Calculated properties

When a (100)-oriented slab of Ni2AuZn (roughly 8 angstroms thick, using the ordered phase's crystallographic axes, outermost gold atoms replaced by copper) is calculated with HSE12s, the magnetic moment per atom is 0.50 μB per atom.